C14H22CuN4 (P-1, No. 2), pressurized to 0.5 GPa | r2SCAN+D3(BJ)-ATM (remark: doubtful: the cell isn't fully relaxed) | net magnetic moment 0.0 μB per atom
Cu1 F6 Sc1 (R-3m, No. 166) | SevenNet-0 (machine-learned potential) | volume 10 Å³ per atom